With r2SCAN molecular dynamics, we obtain for a recoiling Mo atom in MoS2 (2H polytype, bonded to 6 S, 150-atom cell at 0 K, at r2SCAN+rVV10's lattice, kicked about 3° off the line of one of its bonds, away from that neighbour, 42° from pointing at a bonded neighbour, 47° from the c axis, on a line that passes 1.3 Å from the S atom 3.8 Å ahead, one trajectory after a recoil of 27.1 eV) a time of maximum E_pot of 157.4 fs, a PKA displacement at the potential energy maximum of 4.60 angstrom, a shortest Mo-Mo interatomic distance in the supercell during the trajectory of 2.46 angstrom, a minimum Mo–S distance reached in the cell of 1.92 angstrom and a shortest S-S interatomic distance in the supercell during the trajectory of 2.24 angstrom. Calculations on a recoiling O atom in Si2N2O (sinoite structure, axes c < b < a, bonded to 2 Si, 200-atom cell at 0 K, kicked about 3° off [100], 18° from pointing at a bonded neighbour, on a line that passes 0.5 Å from the Si atom 1.6 Å ahead, one trajectory after a recoil of 35.7 eV) with r2SCAN molecular dynamics yield a time of maximum E_pot of 75.2 fs, a PKA displacement at the potential energy maximum of 3.77 angstrom, a shortest N-N interatomic distance in the supercell during the trajectory of 2.49 angstrom, a minimum N–O distance reached in the cell of 1.87 angstrom, a minimum N–Si distance reached in the cell of 1.40 angstrom and a shortest O-O interatomic distance in the supercell during the trajectory of 1.34 angstrom.